Calculated properties

With ωB97X-D3(BJ), we obtain for the gas-phase abstraction Rh(Me-amd)(CO)2 + OH → Rh(CH3NC(CH2)NCH3)(CO)2 + H2O (Me-amd: N,N'-dimethylacetamidinate) a reaction entropy at 298 K and 1 bar of -2.6 J/(mol K) and a zero-point contribution to the reaction enthalpy of -2.2 kJ/mol.
Calculations on the vapor-phase ligand metathesis of TaF5 with SiCl4 giving TaClF4 and SiCl3F with ωB97X-D3(BJ) yield a reaction entropy at 298 K and 1 bar of 19.1 J/(mol K) and a zero-point contribution to the reaction enthalpy of 1.0 kJ/mol.
With ωB97X-D3(BJ), we obtain for the gas-phase addition Mo((CH3)3CN)2(N(CH3)2)2 + H2 → MoH((CH3)3CNH)((CH3)3CN)(N(CH3)2)2 a reaction entropy at 298 K and 1 bar of -152.3 J/(mol K) and a zero-point contribution to the reaction enthalpy of 30.9 kJ/mol.
Calculations on the homogeneous gas-phase silylation step MoF6 + SiHCl3 → Mo(SiCl3)F5 + HF with ωB97X-D3(BJ) yield a reaction entropy at 298 K and 1 bar of -5.0 J/(mol K) and a zero-point contribution to the reaction enthalpy of -2.0 kJ/mol.